Simulation summary

Q: What does r2SCAN give for Sr4CeO6 [R-3c, No. 167]?
A: The shear elastic modulus is 32 GPa and the elastic modulus is 85 GPa.

Task: estimate the r2SCAN+rVV10 result for Ti2Cd2B3 [P-3m1, No. 164].
Answer: shear elastic modulus 94 GPa and elastic modulus 232 GPa

Task: estimate the r2SCAN result for Na3Ga3Te2O12 garnet.
Answer: shear elastic modulus 64 GPa and elastic modulus 161 GPa

Q: What does r2SCAN give for alpha-SrSiO3?
A: The shear elastic modulus is 44 GPa and the elastic modulus is 113 GPa.

Task: estimate the r2SCAN result for orthorhombic MnAl6.
Answer: shear elastic modulus 69 GPa and elastic modulus 165 GPa

Task: estimate the r2SCAN result for Pd2AlGe [P21, No. 4].
Answer: shear elastic modulus 45 GPa and elastic modulus 123 GPa

Q: What does r2SCAN+rVV10 give for Ba2PdH4 [P1]?
A: The shear elastic modulus is 15 GPa and the elastic modulus is 39 GPa.

Q: What does r2SCAN+rVV10 give for LiBi3O3SICl [P21/m, No. 11]?
A: The shear elastic modulus is 19 GPa and the elastic modulus is 49 GPa.